DFT results

crystal & space group & system & theory & remark & result \\
\hline
2H-MoS2 & P63/mmc & germanium-on-sulfur substitution (Ge_S) & hybrid DFT (HSE06) & - & (0/-) thermodynamic transition level above the valence band edge 0.21 eV; (0/-) thermodynamic transition level below the conduction band edge 1.24 eV; (-/2-) thermodynamic transition level above the valence band edge 1.01 eV; (-/2-) thermodynamic transition level below the conduction band edge 0.43 eV \\
Ga-Zn-O in the amorphous phase (Ga:Zn at. ratio 5:1) & - & Ga atom (bonded to 4 O; 3.73 Å from the defect) at an O vacancy (charge 0; the missing O was bonded to 3 Ga; nearest metals Ga at 1.5 Å, Ga at 1.9 Å, Ga at 2.5 Å, Ga at 3.1 Å and Ga at 3.5 Å) & HSE06 on r²SCAN geometries & such values missed their lab check; a learned potential made the glass & ⁷¹Ga QCC (C_Q) -4.7 MHz \\
amorphous In-Ga-Zn oxide (In:Ga:Zn = 2:1:2) & - & Ga atom (bonded to 5 O; 3.69 Å from the defect) at interstitial H (charge -1; as H on metal; nearest metals Zn at 1.5 Å, Zn at 1.9 Å, Zn at 2.3 Å, In at 2.7 Å and Zn at 3.3 Å) & DFT (r2SCAN) & not checked against measurements; a learned potential made the glass; usually not the lowest form at this charge; includes a lasting rearrangement of the glass; without the cell's charged background, about 0.2 eV higher per unit of positive charge; with the core hole its sign may differ & ΔE_B(Ga 1s, initial state) with respect to the pristine-film Ga average 0.30 eV; initial-state ΔBE(Ga 1s) vs. the same atom without the defect 0.31 eV \\
SiI3⁻ formation by electron attachment to gas-phase SiClI3 with loss of a neutral chlorine atom & - & - & ωB97M-V//ωB97X-D3(BJ) & not checked against measurements & thermodynamic threshold (T = 0 K) 1.01 eV \\
amorphous indium gallium zinc oxide with an atomic ratio of In:Ga:Zn = 2:1:3 & - & O atom (bonded to 1 In, 1 Ga and 1 Zn; 2.54 Å from the defect) at an O vacancy (charge 0; the missing O was bonded to 1 In, 1 Ga and 2 Zn; nearest metals Ga at 1.7 Å, In at 1.9 Å, Zn at 2.0 Å, Zn at 2.6 Å and Ga at 2.8 Å) & LAK on r²SCAN geometries & such values missed their lab check; a learned potential made the glass; it may ionize in a larger cell & ¹⁷O quadrupole coupling constant (C_Q) 4.86 MHz \\
star-C4 adsorbed on Co/Si-terminated CoSi(100) & - & star-C4: three bare carbon atoms around a fourth & rev-vdW-DF2 & this method missed its lab check & formation energy referenced to gas-phase CH4 and H2 8.19 eV \\
Cl-terminated m-HfO2(-111) (9.2 Cl nm⁻²) & - & reaction Hf* + 4 Cl* + 2 CH3CN(g) → Hf vacancy + HfCl4(CH3CN)2(g) at a top Hf atom (originally bonded to 4 O and 3 Cl), 1.31 nm² cell & r²SCAN+rVV10 & not checked against measurements; includes the strain of a crowded layer; may include a rearrangement of the surface & overall reaction energy per atom removed 0.10 eV \\
Al in place of one Ir atom in the top plane of the Ir(111) surface & - & - & BEEF-vdW on rescaled rev-vdW-DF2 geometries & the same calculation in rev-vdW-DF2 missed its lab check on pure metals & Al_Ir defect formation energy with chemical potentials from solid Al and solid Ir -1.72 eV; seg. energy (ref. like site at depth 4.4 Å, negative favors this site) -0.40 eV \\
SiH4/a-Ta2O5 with 4.7 surface OH groups per nm² & - & coverage 0.79 per nm², intact & r²SCAN+rVV10 & one small patch, and a learned potential made the glass; the surface is metastable, as it has a lower form & q_ads (Bader, net) 0.02 e; adsorption-induced vacuum level shift 0.03 eV \\
amorphous Si3N4 with 4.3×10¹⁴ cm⁻² NH2 and 4.3×10¹⁴ cm⁻² NH & - & reaction N-H* + Si2H6 → N-SiH3* + SiH4, 1.16 nm² cell, gas at 10 Pa & transition-state theory on ωB97M-V//r²SCAN+rVV10 & r2SCAN+rVV10 missed its lab check on sticking probabilities; a lower path may exist; its edge-sharing tetrahedra may be unusually reactive; one patch of a glass that a learned potential made; the slab has a lower form; with estimated vibrations & activation energy of the reaction from the adsorbed state, from the local Arrhenius slope at 250 °C 1.40 eV; log10 k_fwd (k_fwd in s⁻¹, adsorbed reactant) at 250 °C -0.8; lg(k_rev/s⁻¹), T = 250 °C -6.4; log10 of the reactive sticking coefficient at 250 °C -12.2 \\
4H-SiC & - & interstitial phosphorus (P_i), 4H polytype, charge +1, no free-carrier scattering, 1e20 defects/cm³, averaged over directions & r²SCAN + T-matrix and Boltzmann transport & this method missed its lab check on dopants that give free carriers; the defect's scattering is probably a little low & κ_L (300 K, boundary MFP 20 nm) 22.0 W m⁻¹ K⁻¹; κ_L (300 K, boundary MFP 100 nm) 42.2 W m⁻¹ K⁻¹; κ_L (300 K, boundary MFP 1000 nm) 71.2 W m⁻¹ K⁻¹ \\
amorphous SiOₓ with x = 1.75 (modelled as Si40O70) & - & reaction Si-O + NH3 → Si-NH2 + H-O of one molecule with one Si-O bond, at one 1.63 Å bond picked for a low transition state, with the attacked Si bonded to 4 O, and the leaving O to 2 Si at an angle of 137° to the bond & PBE0-D3(BJ) on r²SCAN+rVV10 geometries & the same calculation in r2SCAN+rVV10 missed its lab check on reaction energies; the glass is a bond-switching model & overall reaction energy from the free gas molecule and guest-free glass to the product (negative if downhill) -0.02 eV \\